DFT results

formula  method  specific interfacial energy [J/m^2]
V5Si3 on Ge(110)  DFT (r2SCAN)  1.47
interface between scandium monosilicide and germanium(111)  DFT (r2SCAN)  0.187
interface between Rh₂Si and germanium(111)  DFT (r2SCAN)  0.401
interface between dinickel silicide and boron arsenide (110)  DFT (r2SCAN)  1.89
NbB2 on ZnS(001)  DFT (r2SCAN)  0.384
interface between zirconium disilicide and aluminum arsenide (001)  DFT (r2SCAN)  0.0513
YAs on Cd2SeTe(110)  DFT (r2SCAN)  0.323
interface between Rh₂Si and aluminum arsenide (110)  DFT (r2SCAN)  0.616
interface between silver and gallium arsenide (110)  DFT (r2SCAN)  0.904
interface between chromium and silicon(001)  DFT (r2SCAN)  0.958
PdCoO2 on InP(001)  DFT (r2SCAN)  -1.77
interface between niobium carbide and boron phosphide (001)  DFT (r2SCAN)  1.44
interface between sodium and gallium arsenide (001)  DFT (r2SCAN)  -0.542
interface between titanium monosilicide and Cd₂SeTe(001)  DFT (r2SCAN)  0.314
interface between nickel disilicide and zinc selenide (001)  DFT (r2SCAN)  0.491
interface between tungsten digermanide and cadmium selenide (10-10)  DFT (r2SCAN)  1.15
interface between barium monosilicide and silicon(001)  DFT (r2SCAN)  0.477
interface between lead and InAlP₂(001)  DFT (r2SCAN)  0.599
Pd2Si on GaSb(001)  DFT (r2SCAN)  0.579
interface between lithium and silicon(111)  DFT (r2SCAN)  -0.518
interface between Ru₂Si and cadmium selenide (0001)  DFT (r2SCAN)  1.22
interface between molybdenum disilicide and cadmium sulfide (000-1)  DFT (r2SCAN)  1.57
TiSi on CdTe(001)  DFT (r2SCAN)  0.763
interface between Sc₃Si₅ and In₂AsP(110)  DFT (r2SCAN)  0.153
interface between hafnium disilicide and silicon(111)  DFT (r2SCAN)  1.24
interface between nickel disilicide and aluminum antimonide (110)  DFT (r2SCAN)  0.830
interface between lanthanum disilicide and gallium antimonide (110)  DFT (r2SCAN)  -0.0209
Ni2Si on Si(001)  DFT (r2SCAN)  1.13
interface between vanadium and CdZnTe₂(110)  DFT (r2SCAN)  0.710
interface between hafnium disilicide and beryllium telluride (110)  DFT (r2SCAN)  0.830
interface between samarium and indium phosphide (001)  DFT (r2SCAN)  -3.92
interface between sodium and AlGaSb₂(001)  DFT (r2SCAN)  -1.22